Simulation summary

Q: What does mBEEF give for LaBiInS4Cl (space group Cm)?
A: The mean electron effective mass is 0.49 electron masses.

Q: What does HISS+SOC give for Ta2GaC MAX phase (space group P63/mmc) (ε_biax = +2.4% in the (0001) plane, all other strains zero)?
A: The theoretical band gap is 0.00 eV.

Task: estimate the OFR2 result for SnSi3 (space group Pmmn) (-0.75% biaxial strain in the (010) plane).
Answer: volume 22.9 Å³ per atom

Q: What does r2SCAN give for NbGa (space group Cmcm)?
A: The density of states within about 0.2 eV of the Fermi level is 0.250 states/eV per atom and the mean Fermi velocity is 4.346 10⁵ m/s.

Q: What does rVV10 give for Co4AlIn2Ge (space group Pmmm) (remark: doubtful: it includes the strain energy of another functional's geometry)?
A: The energy of mixing from Co4Al3Ge and Co4In3Ge in the Pmmm structure is 88.14 meV/atom.

Task: estimate the PBEsol result for ScPtAs (space group F-43m).
Answer: bulk modulus 132 GPa

Task: estimate the GAM result for Rb2AuF (space group R-3m).
Answer: elastic Debye temperature 127.7 K

Q: What does WC give for LaY2Cu (space group P4mm)?
A: The volume is 26.6 Å³ per atom.

Q: What does PBEsol give for BeCu2SnSe3S (space group P1)?
A: The formation energy is -0.43 eV per atom.

Q: What does HSE06 give for Mg3In2O6 (space group R3m)?
A: The formation energy is -2.15 eV per atom.

Task: estimate the LDA result for Cs2RbI3 (space group P-3m1) (cell parameters taken from Cs2RbBr3).
Answer: theoretical band gap 4.07 eV

Task: estimate the LAK result for GaAl2P2Sb (space group Imm2).
Answer: mean electron effective mass 0.22 electron masses

Task: estimate the B1WC result for HfOSe (space group P4/nmm) (cell parameters taken from HfOS).
Answer: theoretical band gap 1.32 eV

Q: What does PBEsol give for CsYTlInI6 (space group R3)?
A: The elastic constant C33 is 12.42 GPa, the elastic constant C44 is 4.44 GPa, the highest zone-centre vibration of the computed cell is 153.6 cm⁻¹, the energy of mixing from CsYTl2I6 and CsYIn2I6 in the R3 structure is -0.934 meV/atom, the Poisson's ratio (Hill average) is 0.415 and the longitudinal speed of sound in a polycrystal is 1.753 km/s.

Q: What does r2SCAN give for NbGeP (space group P4/nmm)?
A: The formation energy is -0.57 eV per atom.

Q: What does HSE06 give for NaLiZrSe3 (space group C2/m)?
A: The theoretical band gap is 1.90 eV.

Q: What does PBEsol give for Li6SbAs (space group P4/mmm) (superlattice with a 1 + 1 repeat)?
A: The hole mass (harmonic mean over directions) is 0.301 m_e, the shear modulus (Hill average) is 31.16 GPa, the Young's modulus (Hill average) is 73.05 GPa, the Poisson's ratio (Hill average) is 0.172, the longitudinal speed of sound in a polycrystal is 4.978 km/s and the transverse speed of sound in a polycrystal is 3.132 km/s.

Task: estimate the MACE-MPA-0+D3(BJ) (machine-learned potential) result for rhombohedral Al4C3 (space group R-3m) (+3.6% shear strain between [0001] and [11-20]).
Answer: lowest optical phonon at the zone centre (negative if imaginary) 160.8 cm⁻¹

Q: What does r²SCAN+D3(BJ) give for WSTe (space group R3m)?
A: The lowest optical phonon at the zone centre (negative if imaginary) is 20.96 cm⁻¹.

Task: estimate the PBEsol result for PbTaO3 (space group Pm-3m).
Answer: density of states within about 0.2 eV of the Fermi level 0.421 states/eV per atom

Task: estimate the r2SCAN result for PtCuPS2 (space group Cmc21).
Answer: volume 16.6 Å³ per atom

Task: estimate the HSE06 result for Cu3Sn (space group I4/mmm).
Answer: density of states within about 0.2 eV of the Fermi level 0.182 states/eV per atom

Task: estimate the r2SCAN result for ZrTa2C2 (space group Immm).
Answer: formation energy -0.82 eV per atom

Q: What does vdW-DF3-opt1 give for MgCu2SbS4 (space group I-42m)?
A: The formation energy is -0.56 eV per atom.